DFT results

[LDA on r2SCAN+rVV10 geometries] a shorted capacitor of wurtzite Al0.67Sc0.33N (0001) between Mo(110) electrodes, 8 cation planes thick, ordered alloy with zigzag chains of the rarer cation, bcc Mo strained to fit the film, abrupt single-domain model, with 1/3 H added for each outermost cation at its top interface, polarized away from the top interface (remark: not checked against measurements; includes any change in the interface's reconstruction): hydrogenation energy of the interface relative to the stoichiometric one, referenced to H2 at 0 K, uncorrected = -0.22 eV per H added
[LDA on r2SCAN+rVV10 geometries] a shorted capacitor of polar (Pca21) Hf0.5Zr0.5O2 (111) between Pt(111) electrodes, 6 cation planes thick, ordered alloy, fcc Pt strained to fit the film, abrupt single-domain model, polarization counted from cubic fluorite, with 1/2 H added for each outermost cation at its top interface, polarized toward the top interface (remark: not checked against measurements; an electrode reconstructed; an electrode reconstructed in the reference capacitor; includes any change in the interface's reconstruction): hydrogenation energy of the interface relative to the stoichiometric one, referenced to H2 at 0 K, uncorrected = -0.42 eV per H added
[LDA on r2SCAN+rVV10 geometries] zero-bias junction of FE Hf0.5Zr0.5O2(001) (Pca2_1) with N-terminated TiN(111) on both sides, 8 cation planes thick, ordered alloy, rock-salt TiN strained to fit the film, abrupt single-domain model, polarization counted from cubic fluorite, with 1/2 H added for each outermost cation at its top interface, polarized away from the top interface (remark: not checked against measurements; an electrode reconstructed; an electrode reconstructed in the reference capacitor; includes any change in the interface's reconstruction): hydrogenation energy of the interface relative to the stoichiometric one, referenced to H2 at 0 K, uncorrected = -1.50 eV per H added